When Zn2InPN4 in Pmn21 is calculated with hybrid DFT (HSE06), the theoretical Eg is 2.85 eV.

We ran DFT (r2SCAN) on Ni8CdZn2Si13 in F-43m and found that its theoretical Eg is 0.00 eV.

When La6Nd2O10NF in P2/m is calculated with hybrid DFT (HSE06) (remark: 4f levels left out), the theoretical Eg is 3.44 eV.

When Na2Hg2CdS4 in Pbcn is calculated with hybrid DFT (HSE06), the theoretical Eg is 2.63 eV.